Calculated properties

the reaction Zn(C2H5)2* → Zn(C2H5)* + C2H5* on Ru(0001) precovered with 4.9 C2H5 per nm², 1.02 nm² cell / optB88-vdW//rev-vdW-DF2 (remark: the same calculation in rev-vdW-DF2 missed its lab check on clean surfaces' barriers; the layer has a lower arrangement that the search missed; the search may have missed a lower arrangement of the layer; no saddle, as the path falls straight to the products) / energy of the proposed path's top relative to the gas-phase reactant -1.00 eV
decomposition of adsorbed RhCl(PF3)2 to adsorbed RhCl(PF3) and adsorbed PF3 on Rh(211) with 4.5 preadsorbed Si atoms per nm², lateral cell area: 1.78 nm² / r2SCAN+rVV10//rev-vdW-DF2 (remark: the same calculation in rev-vdW-DF2 missed its lab check on clean surfaces' barriers; no saddle, as the path falls straight to the products; the slab's lower magnetic state isn't used; further bonds break past the saddle; the top lies below the separated reactants or products) / energy of the proposed path's top relative to the gas-phase reactant -4.88 eV
IrCl3(ads) → IrCl2(ads) + Cl(ads) on Si-terminated IrSi(011), axes b < a < c, at an H precoverage of 12.7 nm⁻², lateral cell area: 1.57 nm² / RPBE//rev-vdW-DF2 (remark: the barrier may be too high, as the path starts above the reactants' lowest state; no saddle, and the path may rise further) / energy of the proposed path's top relative to the gas-phase reactant -1.65 eV
O$_{3}$* dissociating to O$_{2}$* + O* on Ir(111) at 2.5 Me-amd/nm², 1.61 nm² cell, Me-amd: N,N'-dimethylacetamidinate / RPBE//rev-vdW-DF2 (remark: no saddle was found on the path) / energy of the proposed path's top relative to the gas-phase reactant -2.04 eV
the reaction Si2H6* → SiH3SiH2* + H* on Si-terminated NbSi2(10-12) precovered with 9.1 Cl per nm², 1.53 nm² cell / RPBE//rev-vdW-DF2 (remark: the layer has a lower arrangement that the search missed; the surface itself rearranges; counts from the reactant's rearranged layer; the top may be too high, as its layer is in a higher form than the reactant's; the search may have missed a lower arrangement of the layer; may include a further rebuilding of the surface; the barrier may be far too high, as the top wasn't joined to the reactant; getting through the layer probably has a higher barrier; no saddle, as the path falls straight to the products) / energy of the proposed path's top relative to the gas-phase reactant 2.01 eV
the reaction Si3H8* → SiH3SiH2SiH2* + H* on Si-terminated TaSi2(10-12) precovered with 6.5 I per nm², 1.53 nm² cell / r2SCAN+rVV10//rev-vdW-DF2 (remark: the same calculation in rev-vdW-DF2 missed its lab check on clean surfaces' barriers; the surface itself rearranges; the search may have missed a lower arrangement of the layer; the barrier may be far too high, as the top wasn't joined to the reactant; no saddle, as the path falls straight to the products; further bonds break past the saddle) / energy of the proposed path's top relative to the gas-phase reactant 1.43 eV
reaction Sc(Me-amd)Cp2* → Sc(Me-amd)(Cp)* + (Cp)* on Al/Sc-terminated Al3Sc(111) precovered with 2.5 CH3CH(CH2)CH3 per nm², 2.03 nm² cell, Me-amd: N,N'-dimethylacetamidinate / optB88-vdW//rev-vdW-DF2 (remark: the same calculation in rev-vdW-DF2 missed its lab check on clean surfaces' barriers; the barrier may be far too high, as the path may not begin at the reactant's lowest pose; the barrier may be far too high, as the top wasn't joined to the reactant; any barrier to entering the layer is left out; no saddle, as the path falls straight to the products) / energy of the proposed path's top relative to the gas-phase reactant -0.32 eV